DFT results

Calculations on the gas-phase reaction BiH2(SiH3) → BiH2 + SiH3 with ωB97M-V//PBE0-D3(BJ) (remark: not checked against measurements) yield a bond dissociation enthalpy at 298 K of 218.0 kJ/mol, a Gibbs energy of reaction at 298 K and 1 bar of 175 kJ/mol, a Gibbs energy of reaction at 500 K and 1 bar of 146 kJ/mol and a Gibbs energy of reaction at 700 K and 1 bar of 118 kJ/mol.
Calculations on the gas-phase reaction BCl2(OH) → BCl(OH) + Cl with PBE0-D3(BJ) (remark: not checked against measurements) yield a bond dissociation enthalpy at 298 K of 494.6 kJ/mol and a reaction entropy at 298 K and 1 bar of 137 J/(mol K).
With CCSD(T)//PBE0-D3(BJ), we obtain for the gas-phase reaction SiCl3(iPr-amd) → SiCl3 + iPr-amd (iPr-amd: N,N'-diisopropylacetamidinato) (remark: not checked against measurements) a bond dissociation enthalpy at 298 K of 418.6 kJ/mol.
Calculations on the gas-phase reaction AlMe2Cl(PH3) → AlMe2Cl + PH3 with PBE0-D3(BJ) (remark: this method missed its lab check) yield a bond dissociation enthalpy at 298 K of 55.7 kJ/mol and a reaction entropy at 298 K and 1 bar of 140 J/(mol K).
Calculations on the gas-phase reaction CoCp(C2Me2)(CO) → CoCp(C2Me2) + CO (C2Me2: 2-butyne) with CCSD(T)//PBE0-D3(BJ) (remark: a ground state's spin is unsure) yield a bond dissociation enthalpy at 298 K of 122.1 kJ/mol.
With ωB97M(2)//PBE0-D3(BJ), we obtain for the gas-phase reaction ZnH(iPr) → ZnH + iPr (remark: the same calculation in ωB97M-V missed its lab check) a bond dissociation enthalpy at 298 K of 269.0 kJ/mol.
With CCSD(T)//PBE0-D3(BJ), we obtain for the gas-phase reaction Ir(allyl)(CO)3 → Ir(allyl)(CO)2 + CO (remark: not checked against measurements) a bond dissociation enthalpy at 298 K of 61.7 kJ/mol.
Calculations on the gas-phase reaction Al(Me-amd)3 → Al(Me-amd)2 + Me-amd (Me-amd: N,N'-dimethylacetamidinato) with ωB97M-V//PBE0-D3(BJ) (remark: not checked against measurements) yield a bond dissociation enthalpy at 298 K of 473.9 kJ/mol, a Gibbs energy of reaction at 298 K and 1 bar of 416 kJ/mol, a Gibbs energy of reaction at 500 K and 1 bar of 373 kJ/mol and a Gibbs energy of reaction at 700 K and 1 bar of 329 kJ/mol.
With PBE0-D3(BJ), we obtain for the gas-phase reaction P(OH)3 → P(OH)2 + OH (remark: not checked against measurements) a bond dissociation enthalpy at 298 K of 424.5 kJ/mol and a reaction entropy at 298 K and 1 bar of 165 J/(mol K).
Calculations on the gas-phase reaction Rh(Me-amd)(C2H4)2 → Rh(Me-amd)(C2H4) + C2H4 (Me-amd: N,N'-dimethylacetamidinato) with CCSD(T)//PBE0-D3(BJ) (remark: not checked against measurements) yield a bond dissociation enthalpy at 298 K of 168.5 kJ/mol.
Calculations on the gas-phase reaction PCl2(NEtMe) → PCl2 + NEtMe with CCSD(T)//PBE0-D3(BJ) (remark: not checked against measurements) yield a bond dissociation enthalpy at 298 K of 304.4 kJ/mol.
Calculations on the gas-phase reaction AsH2(CF3) → AsH2 + CF3 with PBE0-D3(BJ) yield a bond dissociation enthalpy at 298 K of 253.8 kJ/mol and a reaction entropy at 298 K and 1 bar of 163 J/(mol K).
With ωB97M-V//PBE0-D3(BJ), we obtain for the gas-phase reaction WCl2(NMe2)4 → WCl(NMe2)4 + Cl (remark: the functionals disagree widely) a bond dissociation enthalpy at 298 K of 280.1 kJ/mol, a Gibbs energy of reaction at 298 K and 1 bar of 237 kJ/mol, a Gibbs energy of reaction at 500 K and 1 bar of 207 kJ/mol and a Gibbs energy of reaction at 700 K and 1 bar of 179 kJ/mol.
With r2SCAN-D4//PBE0-D3(BJ), we obtain for the gas-phase reaction Hf(SiH3)(NMe2)3 → Hf(NMe2)3 + SiH3 (remark: not checked against measurements) a bond dissociation enthalpy at 298 K of 281.4 kJ/mol.
Calculations on the gas-phase reaction TaCl4(SH) → TaCl4 + SH with ωB97M(2)//PBE0-D3(BJ) (remark: not checked against measurements) yield a bond dissociation enthalpy at 298 K of 281.7 kJ/mol.
With ωB97M-V//PBE0-D3(BJ), we obtain for the gas-phase reaction Mg(mmp)2 → Mg(mmp) + mmp (mmp: 1-methoxy-2-methyl-2-propoxo) (remark: not checked against measurements) a bond dissociation enthalpy at 298 K of 495.7 kJ/mol, a Gibbs energy of reaction at 298 K and 1 bar of 431 kJ/mol, a Gibbs energy of reaction at 500 K and 1 bar of 385 kJ/mol and a Gibbs energy of reaction at 700 K and 1 bar of 338 kJ/mol.
With ωB97M-V//PBE0-D3(BJ), we obtain for the gas-phase reaction BMe2(StBu) → BMe2 + StBu (remark: not checked against measurements) a bond dissociation enthalpy at 298 K of 442.6 kJ/mol, a Gibbs energy of reaction at 298 K and 1 bar of 387 kJ/mol, a Gibbs energy of reaction at 500 K and 1 bar of 347 kJ/mol and a Gibbs energy of reaction at 700 K and 1 bar of 308 kJ/mol.
Calculations on the gas-phase reaction GeMe3(Me-amd) → GeMe2(Me-amd) + Me (Me-amd: N,N'-dimethylacetamidinato) with PBE0-D3(BJ) yield a bond dissociation enthalpy at 298 K of 323.9 kJ/mol and a reaction entropy at 298 K and 1 bar of 172 J/(mol K).
With ωB97M(2)//PBE0-D3(BJ), we obtain for the gas-phase reaction SiMe3(NiPr2) → SiMe3 + NiPr2 (remark: not checked against measurements) a bond dissociation enthalpy at 298 K of 389.5 kJ/mol.
Calculations on the gas-phase reaction ZnH(NHtBu) → ZnH + NHtBu with ωB97M(2)//PBE0-D3(BJ) (remark: not checked against measurements) yield a bond dissociation enthalpy at 298 K of 340.4 kJ/mol.
Calculations on the gas-phase reaction In(acnac) → In + acnac (acnac: 4-methylamino-3-penten-2-onato) with CCSD(T)//PBE0-D3(BJ) (remark: not checked against measurements; spin-orbit coupling is treated only roughly) yield a bond dissociation enthalpy at 298 K of 345.5 kJ/mol.
With PBE0-D3(BJ), we obtain for the gas-phase reaction TiF4(NHMe2) → TiF4 + HNMe2 (remark: not checked against measurements) a bond dissociation enthalpy at 298 K of 87.6 kJ/mol and a reaction entropy at 298 K and 1 bar of 156 J/(mol K).
With PBE0-D3(BJ), we obtain for the gas-phase reaction TaCl5(NH2Me) → TaCl5 + MeNH2 (remark: not checked against measurements) a bond dissociation enthalpy at 298 K of 126.0 kJ/mol and a reaction entropy at 298 K and 1 bar of 159 J/(mol K).
With ωB97M(2)//PBE0-D3(BJ), we obtain for the gas-phase reaction In(iPr-fmd)3 → In(iPr-fmd)2 + iPr-fmd (iPr-fmd: N,N'-diisopropylformamidinato) (remark: not checked against measurements) a bond dissociation enthalpy at 298 K of 354.8 kJ/mol.
With ωB97M(2)//PBE0-D3(BJ), we obtain for the gas-phase reaction Mo(tBu)F5 → MoF5 + tBu a bond dissociation enthalpy at 298 K of 107.7 kJ/mol.
Calculations on the gas-phase reaction HfCl3(NEt2) → HfCl3 + NEt2 with ωB97M(2)//PBE0-D3(BJ) (remark: not checked against measurements) yield a bond dissociation enthalpy at 298 K of 410.4 kJ/mol.
Calculations on the gas-phase reaction ReCp(CO)2(CNMe) → ReCp(CO)(CNMe) + CO (CNMe: methyl isocyanide) with ωB97M(2)//PBE0-D3(BJ) (remark: not checked against measurements; a ground state's spin is unsure) yield a bond dissociation enthalpy at 298 K of 296.1 kJ/mol.
Calculations on the gas-phase reaction NBr2 → NBr + Br with ωB97M-V//PBE0-D3(BJ) (remark: not checked against measurements) yield a bond dissociation enthalpy at 298 K of 144.9 kJ/mol, a Gibbs energy of reaction at 298 K and 1 bar of 110 kJ/mol, a Gibbs energy of reaction at 500 K and 1 bar of 87 kJ/mol and a Gibbs energy of reaction at 700 K and 1 bar of 63 kJ/mol.
With ωB97M-V//PBE0-D3(BJ), we obtain for the gas-phase reaction SiH3Br → SiH3 + Br a bond dissociation enthalpy at 298 K of 381.1 kJ/mol, a Gibbs energy of reaction at 298 K and 1 bar of 342 kJ/mol, a Gibbs energy of reaction at 500 K and 1 bar of 316 kJ/mol and a Gibbs energy of reaction at 700 K and 1 bar of 290 kJ/mol.
Calculations on the gas-phase reaction Ti(NMe2)(OiPr)3 → Ti(NMe2)(OiPr)2 + OiPr with ωB97M(2)//PBE0-D3(BJ) (remark: not checked against measurements) yield a bond dissociation enthalpy at 298 K of 419.2 kJ/mol.
With ωB97M-V//PBE0-D3(BJ), we obtain for the gas-phase reaction SiCl4(py) → SiCl4 + pyridine (py: pyridine) (remark: not checked against measurements; a ligand is only loosely held) a bond dissociation enthalpy at 298 K of 13.1 kJ/mol, a Gibbs energy of reaction at 298 K and 1 bar of -22 kJ/mol, a Gibbs energy of reaction at 500 K and 1 bar of -51 kJ/mol and a Gibbs energy of reaction at 700 K and 1 bar of -80 kJ/mol.
Calculations on the gas-phase reaction Ge(OiPr)4 → Ge(OiPr)3 + OiPr with ωB97M(2)//PBE0-D3(BJ) (remark: not checked against measurements) yield a bond dissociation enthalpy at 298 K of 402.1 kJ/mol.